Calculations on a neutral missing Se atom (6-fold site) in BaCaZnSe3 (Cmcm) (36-atom cell) with r²SCAN yield a largest atomic shift in the host crystal of 0.743 Å. Calculations on a substitutional Bi impurity at the Hg site in Cu2HgSiSTe3 (Cm) (1 in 4) with r2SCAN+SOC (remark: doubtful: it includes the strain energy of another functional's geometry) yield a substitution energy E_sub of 1.04 eV. Calculations on a two-dimensional crystal of Ti2Sn3Se10 (C2/m) (1 layer) with MS1 yield a work function of 5.92 eV. With HSE, we obtain for the (100) surface of Mg2Cd3STe4 (Imm2) (6.7 Å film) a valence band maximum below the vacuum level of 6.08 eV. With r²SCAN, we obtain for a substitutional vanadium impurity at the Ti site (next to 5 C and 1 N) in TiHfCN (P4mm) (1 in 12) a density of states within about 0.4 eV of the Fermi energy of 0.292 states/eV per atom. Calculations on La6SbTe3S2 (C2/m) with BEEF-vdW yield a density of states within about 0.4 eV of the Fermi energy of 0.671 states/eV per atom. With r2SCAN+D3(BJ), we obtain for the (110) surface of Nb8V2Mo (C2/m) (8.7 Å film) a work function of 3.88 eV. With GAM, we obtain for a neutral H interstitial in InBi (I4/m) (24-atom cell, In-rich) (remark: doubtful: it includes the strain energy of another functional's geometry) a ΔEf of 1.08 eV. Calculations on Mg4AgCu (I422) with HISS yield a computed E_gap of 0.00 eV. Calculations on PtCu4Ni2 (P-1) with r²SCAN yield a density of states within about 0.4 eV of the Fermi energy of 0.827 states/eV per atom and a mixing enthalpy with respect to R-3 PtNi6 and R-3 PtCu6 of 37.01 meV/atom. Calculations on SnPt2S2Se4 (C2/m) with optB86b-vdW (remark: doubtful: it includes the strain energy of another functional's geometry) yield an enthalpy of formation of -0.44 eV per atom. Calculations on a neutral missing Si atom (10-fold site) in Mo2RuNiSi2 (R3m) (24-atom cell, from the pure elements) with PET-OMat-S (machine-learned potential) yield a ΔEf of 2.83 eV. Calculations on a (010)-oriented Al2AsSb surface (Pmc21) (21.7 Å film) with HISS yield a computed minimum direct band gap of 1.574 eV. With r²SCAN, we obtain for InAu2Bi (Pm) a cell parameter a of 4.108 Å, a length of lattice vector b of 4.109 Å and a c-axis length of 5.725 Å. Calculations on Ag2ZnAsSe3S (P1) with GGA-PBEsol yield a density of states within about 0.4 eV of the Fermi energy of 0.314 states/eV per atom and a mixing enthalpy with respect to I-4 Ag2ZnAsS4 and I-4 Ag2ZnAsSe4 of 1.551 meV/atom. With r2SCAN+D3(BJ)-ATM, we obtain for a neutral missing P atom (site 1 of 2) in Al5P3As2 (C2) (30-atom cell) a total magnetization of the cell of 1 Bohr magnetons and a maximum spin magnetic moment on a single atom of 0.080 Bohr magnetons. Calculations on InAl4As4Sb (R3m) with HSE yield a computed E_gap of 1.30 eV. With DFT-LDA, we obtain for a (101)-oriented MoCo3Al2 surface (P4/mmm) (5.2 Å film) (remark: doubtful: it includes the strain energy of another functional's geometry) a γ_surf of 3.14 J m⁻². Calculations on a slab model of the (11-20) surface of La3ZnN (about 11 Å thick (on the ordered crystal's own axes), with Lu for the outermost La) with HISS yield a computed E_gap of 0.00 eV. Calculations on coesite (SiO2) (C2/c) with HSE yield an enthalpy of formation of -2.90 eV per atom. When it is measured, the formation enthalpy is -3.136 eV/atom (coesite, 298 K, assessed for consistency with phase equilibria). With r²SCAN, we obtain for Bi substituting for Sb (5-fold site) in Ba2ScPd4Sb3 (P-4m2) (16.7% Bi) a density of states within about 0.4 eV of the Fermi energy of 0.539 states/eV per atom. Calculations on the (10-10) surface of Zr2Fe3Si (P63/mmc) (12.8 Å film) with r²SCAN yield a nearest-neighbor distance averaged over all atoms of 2.595 Å, a distance between the top and bottom atomic planes of the slab of 11.56 Å and a shortest interatomic distance of 2.345 Å. Calculations on a (110)-oriented Co2AlSi surface (P4/mmm) (3.8 Å film) with SCAN+rVV10 (remark: doubtful: it includes the strain energy of another functional's geometry) yield a γ_surf of 2.22 J m⁻². With HSE, we obtain for the (100) surface of EuC2 (I4/mmm) (9.5 Å film) (remark: doubtful: it includes the strain energy of another functional's geometry) a γ_surf of 0.89 J m⁻². With GGA-PBEsol, we obtain for a (110)-oriented TaVW4 surface (P4/mmm) (8.9 Å film) a density of states within about 0.2 eV of the Fermi energy of 0.731 states/eV per atom. Calculations on CuPt-ordered InGaSb2 with GGA-PBEsol yield a density of states within about 0.4 eV of the Fermi energy of 0.058 states/eV per atom. With DFT-LDA, we obtain for the (110) surface of La5Se4S (I4/mmm) (9.0 Å film) (remark: doubtful: it includes the strain energy of another functional's geometry) a γ_surf of 0.66 J m⁻². Calculations on a (11-20)-oriented epsilon-W2C surface (7.8 Å film) with BEEF-vdW yield a density of states within about 0.2 eV of the Fermi energy of 0.710 states/eV per atom. Calculations on a substitutional Bi impurity at the Ta site (site 1 of 2) in 4Hb-TaSe2 (P63/mmc) (1 in 16) with r2SCAN+D3(BJ) (remark: doubtful: the cells may differ in a second way, such as a distortion that only some of them made, so their differences needn't come from the stated change) yield a substitution energy E_sub of 3.37 eV. Calculations on a (001) film of YPt4Ge (about 14 Å thick (on the ordered crystal's own axes), with Sc for the outermost Y) with r²SCAN yield a density of states within about 0.2 eV of the Fermi energy of 0.404 states/eV per atom. With HSE, we obtain for a neutral missing Ca atom in CaTiF6 (R-3) (32-atom cell) (remark: doubtful: the run may have ended in a false, metastable or unconverged electronic or spin state) a computed widest band gap in the vicinity of the Fermi level of 4.610 eV, a computed electronic gap between occupied and empty levels of 0.875 eV and a maximum spin magnetic moment on a single atom of 0.281 Bohr magnetons. With WC, we obtain for Na5GaGe2 (P21/m) a density of states within about 0.4 eV of the Fermi energy of 0.171 states/eV per atom.